Simulation summary

When Ru(C6H6) adsorbed on Ru(0001) is calculated with rev-vdW-DF2, the nearest-neighbour distance from adsorbate Ru to surface Ru is 2.50 angstrom, the longest Ru–C bond in the adsorbed species is 2.29 angstrom and the length of the C–C bond in the adsorbed state is 1.42 angstrom.